[rSCAN] trigonal LuLaO3 (No. 156), in the LaScO3 lattice (remark: doubtful): conduction-band effective mass = 1.37 m_0
[r²SCAN+rVV10] Se (P3121), +1.5% biaxial strain in the (0001) plane: conduction-band effective mass = 0.23 m_0